Simulation summary

HSE06 predicts that In substituting for Al (next to 1 C and 3 N) in Al6C3N2 (R-3m) (1 in 18) has a substitution energy of 2.4 eV.

MACE-MPA-0 (machine-learned potential) predicts that Zn_Ni in Ti-Ni-Cu compound Ti4NiCu (P4/mmm) (on 1 of 4 sublattice sites) has a substitution energy of 0.7 eV.

PBEsol gives As_Ge in Hf3GeCN (P-3m1) (on 1 of 6 sublattice sites) a substitution energy of -0.2 eV.

PBEsol predicts that Fe_Bi (7-fold site) in triclinic BiNbO4 (on 1 of 4 sublattice sites) has a substitution energy of 1.6 eV.

r2SCAN+rVV10 gives W_La (site 1 of 2) in cubic La2O3 (on 1 of 16 sublattice sites) a substitution energy of 7.0 eV.

PBEsol predicts that Co_Li in lithium magnesium hydride (LiMgH3) (R-3) (on 1 of 8 sublattice sites) has a substitution energy of 1.5 eV.

optB88-vdW gives Pt_Ni in Sc-Rh-Ni compound ScRh2Ni (P4/mmm) (on 1 of 8 sublattice sites) (remark: doubtful: it includes the strain energy of another functional's geometry) a substitution energy of -0.9 eV.

r2SCAN+rVV10 predicts that Rh substituting for Ir in LaCuIrGe2 (I-4m2) (1 in 5) has a substitution energy of -0.4 eV.

r2SCAN predicts that Sr_Ta in 2H-TaSe2 (P63/mmc) (on 1 of 8 sublattice sites) (remark: doubtful: it includes the strain energy of another functional's geometry) has a substitution energy of 1.5 eV.

r2SCAN+rVV10 predicts that Mg_Ag (site 2 of 3) in Ag-Cu compound Ag5Cu4 (C2/m) (on 1 of 20 sublattice sites) (remark: doubtful: it includes the strain energy of another functional's geometry) has a substitution energy of -0.5 eV.

HSE06 predicts that S_O (site 2 of 2) in LiLa2AuO2Te2 (P-4m2) (on 1 of 8 sublattice sites) has a substitution energy of 3.6 eV.

LDA predicts that B_Al (site 1 of 2) in indium aluminum antimonide (In5Al2Sb7) (Cm) (on 1 of 6 sublattice sites) (remark: doubtful: it includes the strain energy of another functional's geometry) has a substitution energy of 2.4 eV.

r2SCAN predicts that Ge substituting for Ga in NiGaSn (F-43m) (1 in 8) has a substitution energy of 0.4 eV.

HSE06 gives Te_Sb (site 2 of 5) in Ga2Al4AsSb5 (C2) (on 1 of 15 sublattice sites) (remark: doubtful) a substitution energy of 0.4 eV.

PET-OMAD-S (machine-learned potential) gives Sr_Hf in hafnium zinc nitride (Hf3Zn3N) (Fd-3m) (on 1 of 12 sublattice sites) a substitution energy of 2.3 eV.

HSE06 gives Si substituting for Pd in kotulskite (PdTe) (P63/mmc) (1 in 16) a substitution energy of 1.9 eV.